DFT results

compound; space group; case; theory; remark; initial-state shift in Zr 3d core-electron binding energy (ΔCEBE) from its perfect-crystal value, for a single atom 3.2 Å from the defect center [eV]; initial-state Zr 3d BE shift vs. pristine bulk (one atom at 3.4 Å from the defect center, lower-valued of 2 distinct environments there) [eV]; Zr 3d BE shift vs. defect-free bulk in the initial-state approximation (single atom 3.4 Å from the defect centre, higher-valued of 2 environments at this distance) [eV]; initial-state shift in Zr 3d core-electron binding energy (ΔCEBE) from its perfect-crystal value, for a single atom 3.5 Å from the defect center [eV]; initial-state shift in Zr 3d core-electron binding energy (ΔCEBE) from its perfect-crystal value, for a single atom 3.6 Å from the defect center [eV]; initial-state shift in Zr 3d core-electron binding energy (ΔCEBE) from its perfect-crystal value, for a single atom 3.7 Å from the defect center [eV]
monoclinic ZrO2; P21/c; Au on Zr's site, charge +1; r²SCAN; such values missed their lab check, which had only other elements; 0.22; 0.21; 0.31; 0.18; 0.07; -0.04